DFT results

OsPSb (space group Pmn2₁)
functional: PET-OMat-S+D3(BJ) (machine-learned potential)
formation energy: -0.29 eV/atom

CaLaPb6 (space group Fm-3m)
functional: PET-OMAD-S (machine-learned potential)
formation energy: -0.37 eV/atom